At the SG4 level, CaB2C2 in I4/mcm shows an E<sub>form</sub> of -0.31 eV atom⁻¹.

At the MACE-MPA-0 (machine-learned potential) level, Sc6N3SO2 in C2/m shows an E<sub>form</sub> of -2.33 eV atom⁻¹.

At the SevenNet-l3i5 (machine-learned potential) level, GaCu<sub>8</sub> in I4/mmm shows an E<sub>form</sub> of -0.04 eV atom⁻¹.

According to AM05, BiMgRbBr<sub>6</sub> in P312 (remark: doubtful: it relaxed to a cell whose proportions differ from the given one's by over 8%) has an E<sub>form</sub> of -1.48 eV atom⁻¹.

At the r2SCAN level, AgBaSi in P6<sub>3</sub>/mmc shows an E<sub>form</sub> of -0.33 eV atom⁻¹.

At the vdW-DF-cx level, RuPt<sub>2</sub>Mo<sub>4</sub>Nb in P-4m2 (remark: doubtful: it includes the strain energy of another functional's geometry) shows an E<sub>form</sub> of -0.18 eV atom⁻¹.

At the LDA level, Pt<sub>2</sub>MoW in Cmmm shows an E<sub>form</sub> of -0.27 eV atom⁻¹.

According to PBEsol, LaTeF in P4/nmm has an E<sub>form</sub> of -2.73 eV atom⁻¹.

According to r²SCAN-L, PbNiRhCd in F-43m has an E<sub>form</sub> of 0.08 eV atom⁻¹.

At the r2SCAN level, Sn<sub>6</sub>Se<sub>2</sub>Te<sub>3</sub>S in C2 shows an E<sub>form</sub> of -0.32 eV atom⁻¹.

According to r2SCAN, SrMgO2 in I41/amd has an E<sub>form</sub> of -2.75 eV atom⁻¹.

At the HSE06 level, Zn<sub>3</sub>AgCu<sub>2</sub>Pd<sub>6</sub> in P-1 shows an E<sub>form</sub> of -0.36 eV atom⁻¹.